According to r2SCAN, an O atom (bonded to 4 Zn; 3.24 Å from the defect) at an O vacancy (charge +2; the missing O was bonded to 1 In, 1 Ga and 1 Zn; nearest metals Zn at 1.7 Å, In at 2.1 Å, Ga at 2.9 Å, Zn at 3.2 Å and Zn at 3.5 Å) in amorphous InGaZnO4 cooled from the melt at 270 K/ps (remark: such values missed their lab check; a learned potential made the glass; includes a lasting rearrangement of the glass) has a quadrupole coupling C_Q of ¹⁷O of -1.73 MHz and a field-gradient asymmetry η of 0.87.